An O atom (bonded to 1 In, 1 Ga and 2 Zn; 3.67 Å from the defect) at interstitial H (charge +1; as a hydroxyl; nearest metals Ga at 2.2 Å, Ga at 2.4 Å, Zn at 2.5 Å, In at 3.0 Å and In at 3.0 Å) in amorphous In-Ga-Zn-O (In:Ga:Zn = 3:2:1) was studied in r2SCAN (remark: not checked against measurements; a learned potential made the glass; without the cell's charged background, about 0.2 eV higher per unit of positive charge; with the core hole its sign may differ), where its initial-state O 1s core-level binding energy shift relative to the O average in the defect-free film equals 0.51 eV and its initial-state chemical shift of the O 1s XPS binding energy from the same atom's defect-free value equals 0.07 eV.
An O atom (bonded to 3 In; 3.37 Å from the defect) at an O vacancy (charge 0; the missing O was bonded to 3 In; nearest metals In at 1.7 Å, In at 2.3 Å, In at 2.5 Å, In at 3.0 Å and In at 3.2 Å) in amorphous In-Zn-O with In:Zn = 2:1 was studied in r2SCAN (remark: not checked against measurements; a learned potential made the glass; the structure isn't a minimum in HSE06; with the core hole its sign may differ), where its initial-state O 1s core-level binding energy shift relative to the O average in the defect-free film equals 0.14 eV and its initial-state chemical shift of the O 1s XPS binding energy from the same atom's defect-free value equals -0.09 eV.
An O atom (bonded to 3 Ga and 1 Zn; 2.68 Å from the defect) at interstitial H (charge -1; as H on metal; nearest metals Ga at 1.6 Å, Ga at 1.7 Å, Ga at 2.8 Å, Ga at 3.0 Å and Ga at 3.1 Å) in amorphous Ga-Zn oxide (Ga:Zn = 5:1) was studied in r2SCAN (remark: not checked against measurements; a learned potential made the glass; usually not the lowest form at this charge; without the cell's charged background, about 0.2 eV higher per unit of positive charge; with the core hole its sign may differ), where its initial-state O 1s core-level binding energy shift relative to the O average in the defect-free film equals 0.25 eV and its initial-state chemical shift of the O 1s XPS binding energy from the same atom's defect-free value equals -0.03 eV.
Within r2SCAN, an O atom (bonded to 1 In, 1 Ga and 2 Zn; 2.10 Å from the defect) at an O vacancy with one H 4.3 Å away (charge +1; as H on metal; the missing O was bonded to 3 Ga and 1 Zn; the metals nearest to the vacant site are Ga at 2.1 Å, Zn at 2.2 Å, Ga at 2.4 Å, Ga at 2.5 Å and Ga at 3.1 Å) in low-density a-InGaZnO$_4$ (ρ = 5.53 g/cm³) (remark: not checked against measurements; a learned potential made the glass; the structure isn't a minimum in HSE06; without the cell's charged background, about 0.2 eV higher per unit of positive charge; with the core hole its sign may differ) is found to have an initial-state O 1s core-level binding energy shift relative to the O average in the defect-free film of 0.26 eV and an initial-state chemical shift of the O 1s XPS binding energy from the same atom's defect-free value of 0.34 eV.
An O atom (bonded to 1 In, 2 Ga and 1 Zn; 3.43 Å from the defect) at an O vacancy (charge +2; the missing O was bonded to 2 Ga and 2 Zn; nearest metals Zn at 2.1 Å, Ga at 2.5 Å, Zn at 2.5 Å, Ga at 3.3 Å and Ga at 3.3 Å) in amorphous In-Ga-Zn oxide (In:Ga:Zn = 1:3:6) was studied in r2SCAN (remark: not checked against measurements; a learned potential made the glass; includes a lasting rearrangement of the glass; without the cell's charged background, about 0.2 eV higher per unit of positive charge; with the core hole its sign may differ), where its initial-state O 1s core-level binding energy shift relative to the O average in the defect-free film equals 1.06 eV and its initial-state chemical shift of the O 1s XPS binding energy from the same atom's defect-free value equals 0.15 eV.
An O atom (bonded to 2 Ga and 1 Zn; 3.76 Å from the defect) at an O vacancy (charge 0; the missing O was bonded to 2 In and 2 Zn; nearest metals In at 1.6 Å, Zn at 1.8 Å, In at 2.3 Å, Zn at 2.5 Å and Zn at 3.4 Å) in amorphous In-Ga-Zn-O (In:Ga:Zn = 2:1:3) was studied in r2SCAN (remark: not checked against measurements; a learned potential made the glass; with the core hole its sign may differ), where its initial-state O 1s core-level binding energy shift relative to the O average in the defect-free film equals -0.38 eV and its initial-state chemical shift of the O 1s XPS binding energy from the same atom's defect-free value equals -0.13 eV.
Within r2SCAN, an O atom (bonded to 2 In and 1 Ga; 1.70 Å from the defect) at interstitial H (charge -1; as a hydroxyl; nearest metals Ga at 2.5 Å, In at 2.7 Å, In at 2.8 Å, In at 3.0 Å and Ga at 3.0 Å) in amorphous In-Ga-Zn-O (In:Ga:Zn = 2:3:1) (remark: not checked against measurements; a learned potential made the glass; it may ionize in a larger cell; metals trap two of the electrons, and in HSE06 such forms are almost never as stable as charge +1; without the cell's charged background, about 0.2 eV higher per unit of positive charge; with the core hole its sign may differ) is found to have an initial-state O 1s core-level binding energy shift relative to the O average in the defect-free film of -0.37 eV and an initial-state chemical shift of the O 1s XPS binding energy from the same atom's defect-free value of -0.23 eV.
An O atom (bonded to 1 In and 2 Ga; 3.84 Å from the defect) at interstitial H (charge -1; as a hydroxyl; nearest metals Ga at 2.4 Å, Ga at 2.6 Å, Ga at 2.6 Å, In at 2.7 Å and In at 3.4 Å) in amorphous In-Ga-O with In:Ga = 1:1 was studied in r2SCAN (remark: not checked against measurements; a learned potential made the glass; metals trap two of the electrons, and in HSE06 such forms are almost never as stable as charge +1; without the cell's charged background, about 0.2 eV higher per unit of positive charge; with the core hole its sign may differ), where its initial-state O 1s core-level binding energy shift relative to the O average in the defect-free film equals 0.36 eV and its initial-state chemical shift of the O 1s XPS binding energy from the same atom's defect-free value equals 0.07 eV.
Within r2SCAN, an O atom (bonded to 3 In and 1 Zn; 3.24 Å from the defect) at interstitial H (charge +1; as a hydroxyl; nearest metals In at 2.4 Å, In at 2.4 Å, Ga at 2.4 Å, Zn at 2.6 Å and Zn at 3.2 Å) in amorphous In-Ga-Zn-O (In:Ga:Zn = 3:1:2) (remark: not checked against measurements; a learned potential made the glass; without the cell's charged background, about 0.2 eV higher per unit of positive charge; with the core hole its sign may differ) is found to have an initial-state O 1s core-level binding energy shift relative to the O average in the defect-free film of 0.16 eV and an initial-state chemical shift of the O 1s XPS binding energy from the same atom's defect-free value of 0.10 eV.
An O atom (bonded to 3 Ga; 2.70 Å from the defect) at interstitial H (charge -1; as a hydroxyl; nearest metals Ga at 2.4 Å, Ga at 2.5 Å, Ga at 2.7 Å, Ga at 3.3 Å and Ga at 3.3 Å) in am-Ga$_2$O$_3$ was studied in r2SCAN (remark: not checked against measurements; a learned potential made the glass; metals trap two of the electrons; includes a lasting rearrangement of the glass; without the cell's charged background, about 0.2 eV higher per unit of positive charge; with the core hole its sign may differ), where its initial-state O 1s core-level binding energy shift relative to the O average in the defect-free film equals -0.42 eV and its initial-state chemical shift of the O 1s XPS binding energy from the same atom's defect-free value equals -0.01 eV.
An O atom (bonded to 2 In and 1 Ga; 2.60 Å from the defect) at interstitial H (charge -1; as H on metal; nearest metals In at 1.9 Å, In at 2.3 Å, Ga at 3.0 Å, Ga at 3.1 Å and In at 3.2 Å) in amorphous In-Ga oxide (In:Ga = 2:1) was studied in r2SCAN (remark: not checked against measurements; a learned potential made the glass; usually not the lowest form at this charge; without the cell's charged background, about 0.2 eV higher per unit of positive charge; with the core hole its sign may differ), where its initial-state O 1s core-level binding energy shift relative to the O average in the defect-free film equals -0.67 eV and its initial-state chemical shift of the O 1s XPS binding energy from the same atom's defect-free value equals -0.40 eV.
An O atom (bonded to 3 Ga and 1 Zn; 2.86 Å from the defect) at interstitial H (charge +1; as a hydroxyl; nearest metals Ga at 2.5 Å, Ga at 2.5 Å, Ga at 2.8 Å, Ga at 2.8 Å and In at 3.0 Å) in amorphous In-Ga-Zn oxide (In:Ga:Zn = 1:4:1) was studied in r2SCAN (remark: not checked against measurements; a learned potential made the glass; without the cell's charged background, about 0.2 eV higher per unit of positive charge; with the core hole its sign may differ), where its initial-state O 1s core-level binding energy shift relative to the O average in the defect-free film equals 0.38 eV and its initial-state chemical shift of the O 1s XPS binding energy from the same atom's defect-free value equals 0.06 eV.
An O atom (neighbours Zn at 1.85 Å (which has 4 O), Zn at 1.95 Å (4 O), In at 2.15 Å (5 O); 2.55 Å from the defect) at interstitial H (charge -1; as H on metal; nearest metals Zn at 1.6 Å, In at 1.9 Å, In at 2.3 Å, Zn at 3.0 Å and Zn at 3.5 Å) in amorphous In-Ga-Zn-O (In:Ga:Zn = 3:1:1) was studied in r2SCAN (remark: not checked against measurements; a learned potential made the glass; usually not the lowest form at this charge; without the cell's charged background, about 0.2 eV higher per unit of positive charge; with the core hole its sign may differ), where its initial-state O 1s core-level binding energy shift relative to the O average in the defect-free film equals -1.00 eV and its initial-state chemical shift of the O 1s XPS binding energy from the same atom's defect-free value equals -0.34 eV.
An O atom (bonded to 1 In and 2 Ga; 3.92 Å from the defect) at interstitial H (charge +1; as a hydroxyl; nearest metals Ga at 2.4 Å, In at 2.8 Å, Ga at 2.8 Å, In at 3.0 Å and Ga at 3.1 Å) in amorphous In-Ga-O with In:Ga = 1:2 was studied in r2SCAN (remark: not checked against measurements; a learned potential made the glass; without the cell's charged background, about 0.2 eV higher per unit of positive charge; with the core hole its sign may differ), where its initial-state O 1s core-level binding energy shift relative to the O average in the defect-free film equals 0.11 eV and its initial-state chemical shift of the O 1s XPS binding energy from the same atom's defect-free value equals 0.00 eV.
Within r2SCAN, an O atom (bonded to 1 In and 2 Ga; 2.60 Å from the defect) at interstitial H (charge -1; as H on metal; nearest metals Ga at 1.5 Å, In at 2.3 Å, Ga at 2.3 Å, Ga at 3.5 Å and Ga at 3.5 Å) in amorphous In-Ga-O with In:Ga = 1:5 (remark: not checked against measurements; a learned potential made the glass; usually not the lowest form at this charge; includes a lasting rearrangement of the glass; without the cell's charged background, about 0.2 eV higher per unit of positive charge; with the core hole its sign may differ) is found to have an initial-state O 1s core-level binding energy shift relative to the O average in the defect-free film of -0.53 eV and an initial-state chemical shift of the O 1s XPS binding energy from the same atom's defect-free value of -0.21 eV.
An O atom (bonded to 3 In; 2.67 Å from the defect) at an O vacancy holding one H (charge +1; as H on metal; the missing O was bonded to 2 In, 1 Ga and 1 Zn; nearest metals Ga at 1.9 Å, In at 2.3 Å, Zn at 2.5 Å, In at 2.7 Å and In at 3.9 Å) in amorphous In-Ga-Zn oxide (In:Ga:Zn = 4:1:1) was studied in r2SCAN (remark: not checked against measurements; a learned potential made the glass; without the cell's charged background, about 0.2 eV higher per unit of positive charge; with the core hole its sign may differ), where its initial-state O 1s core-level binding energy shift relative to the O average in the defect-free film equals -0.06 eV and its initial-state chemical shift of the O 1s XPS binding energy from the same atom's defect-free value equals 0.08 eV.
An O atom (bonded to 4 Zn; 3.22 Å from the defect) at interstitial H (charge -1; as H on metal; nearest metals Zn at 1.6 Å, Zn at 1.7 Å, Zn at 2.9 Å, Zn at 3.2 Å and Zn at 3.2 Å) in amorphous In-Zn-O with In:Zn = 1:5 was studied in r2SCAN (remark: not checked against measurements; a learned potential made the glass; usually not the lowest form at this charge; includes a lasting rearrangement of the glass; without the cell's charged background, about 0.2 eV higher per unit of positive charge; with the core hole its sign may differ), where its initial-state O 1s core-level binding energy shift relative to the O average in the defect-free film equals -0.51 eV and its initial-state chemical shift of the O 1s XPS binding energy from the same atom's defect-free value equals -0.29 eV.
An O atom (bonded to 2 In and 1 Ga; 2.64 Å from the defect) at interstitial H (charge -1; as H on metal; nearest metals Ga at 1.6 Å, In at 2.9 Å, In at 3.1 Å, Zn at 3.2 Å and In at 3.3 Å) in amorphous In-Ga-Zn-O (In:Ga:Zn = 10:1:1) was studied in r2SCAN (remark: not checked against measurements; a learned potential made the glass; the structure isn't a minimum in HSE06; usually not the lowest form at this charge; without the cell's charged background, about 0.2 eV higher per unit of positive charge; with the core hole its sign may differ), where its initial-state O 1s core-level binding energy shift relative to the O average in the defect-free film equals -0.24 eV and its initial-state chemical shift of the O 1s XPS binding energy from the same atom's defect-free value equals -0.22 eV.
An O atom (bonded to 2 In and 1 Ga; 2.99 Å from the defect) at an O vacancy holding one H (charge +1; as H on metal; the missing O was bonded to 3 In; nearest metals In at 2.2 Å, In at 2.5 Å, In at 2.6 Å, In at 2.8 Å and Ga at 3.0 Å) in amorphous In-Ga oxide (In:Ga = 3:1) was studied in r2SCAN (remark: not checked against measurements; a learned potential made the glass; without the cell's charged background, about 0.2 eV higher per unit of positive charge; with the core hole its sign may differ), where its initial-state O 1s core-level binding energy shift relative to the O average in the defect-free film equals 0.31 eV and its initial-state chemical shift of the O 1s XPS binding energy from the same atom's defect-free value equals 0.21 eV.
An O atom (bonded to 4 In; 3.00 Å from the defect) at an O vacancy holding two H (charge +2; as one H on metal and a hydroxyl; the missing O was bonded to 4 In; nearest metals In at 2.1 Å, In at 2.1 Å, In at 2.4 Å, In at 2.6 Å and In at 3.5 Å) in am-In$_2$O$_3$ was studied in r2SCAN (remark: not checked against measurements; a learned potential made the glass; without the cell's charged background, about 0.2 eV higher per unit of positive charge; with the core hole its sign may differ), where its initial-state O 1s core-level binding energy shift relative to the O average in the defect-free film equals 0.81 eV and its initial-state chemical shift of the O 1s XPS binding energy from the same atom's defect-free value equals 0.18 eV.
Within r2SCAN, an O atom (bonded to 3 In and 1 Ga; 3.30 Å from the defect) at an O vacancy holding two H (charge 0; as two H on metals; the missing O was bonded to 1 In, 2 Ga and 1 Zn; nearest metals Ga at 1.7 Å, Zn at 1.8 Å, In at 2.2 Å, Ga at 3.1 Å and In at 3.7 Å) in amorphous In-Ga-Zn oxide (In:Ga:Zn = 2:1:1) (remark: not checked against measurements; a learned potential made the glass; with the core hole its sign may differ) is found to have an initial-state O 1s core-level binding energy shift relative to the O average in the defect-free film of -0.16 eV and an initial-state chemical shift of the O 1s XPS binding energy from the same atom's defect-free value of -0.31 eV.
Within r2SCAN, an O atom (bonded to 2 Ga and 1 Zn; 3.66 Å from the defect) at interstitial H (charge +1; as a hydroxyl; nearest metals Ga at 2.4 Å, Ga at 2.5 Å, In at 2.6 Å, Ga at 2.7 Å and In at 3.0 Å) in amorphous In-Ga-Zn-O (In:Ga:Zn = 1:2:1) (remark: not checked against measurements; a learned potential made the glass; without the cell's charged background, about 0.2 eV higher per unit of positive charge; with the core hole its sign may differ) is found to have an initial-state O 1s core-level binding energy shift relative to the O average in the defect-free film of 0.12 eV and an initial-state chemical shift of the O 1s XPS binding energy from the same atom's defect-free value of 0.12 eV.
An O atom (bonded to 1 In and 3 Zn; 2.98 Å from the defect) at interstitial H (charge -1; as H on metal; nearest metals Zn at 1.6 Å, Zn at 1.8 Å, Zn at 2.5 Å, In at 2.9 Å and Zn at 3.3 Å) in amorphous In-Zn-O with In:Zn = 1:2 was studied in r2SCAN (remark: not checked against measurements; a learned potential made the glass; usually not the lowest form at this charge; without the cell's charged background, about 0.2 eV higher per unit of positive charge; with the core hole its sign may differ), where its initial-state O 1s core-level binding energy shift relative to the O average in the defect-free film equals 0.15 eV and its initial-state chemical shift of the O 1s XPS binding energy from the same atom's defect-free value equals 0.07 eV.
Within r2SCAN, an O atom (bonded to 2 Ga and 1 Zn; 3.52 Å from the defect) at interstitial H (charge -1; as a hydroxyl; nearest metals Ga at 2.4 Å, Ga at 2.6 Å, Ga at 2.9 Å, Zn at 3.0 Å and Ga at 3.1 Å) in amorphous Ga-Zn-O with Ga:Zn = 2:1 (remark: not checked against measurements; a learned potential made the glass; metals trap two of the electrons; without the cell's charged background, about 0.2 eV higher per unit of positive charge; with the core hole its sign may differ) is found to have an initial-state O 1s core-level binding energy shift relative to the O average in the defect-free film of -0.01 eV and an initial-state chemical shift of the O 1s XPS binding energy from the same atom's defect-free value of 0.00 eV.